Task: estimate the LAK on r2SCAN geometries result for a Ga atom (bonded to 4 O; 3.97 Å from the defect) at interstitial H (charge -1; as a hydroxyl; nearest metals Zn at 2.5 Å, In at 2.5 Å, In at 2.6 Å, Zn at 2.6 Å and In at 3.6 Å) in reduced-density amorphous InGaZnO4 (ρ = 5.24 g cm⁻³) (remark: such values missed their lab check; a learned potential made the glass; metals trap two of the electrons, and in HSE06 such forms are almost never as stable as charge +1; includes a lasting rearrangement of the glass).
Answer: ⁷¹Ga NMR quadrupolar coupling parameter C_Q -13.7 MHz